Simulation summary

Pt1 Ru1 Zr6 (I4/mmm) / r2SCAN meta-GGA / formation energy from the elements -0.41 eV atom⁻¹
Bi2 Cs2 Pd1 (Cmcm) / r2SCAN shifted to the HSE06 gap + spin-orbit coupling / n_∞ 3.26 / ion-clamped dielectric constant 10.6 / index of refraction n for 589 nm light 2.52 / birefringence in the long-wavelength limit 0.350 / double refraction for 589 nm light 0.986 / optical absorption edge at 1 μm⁻¹ (direct transitions only) 1.15 eV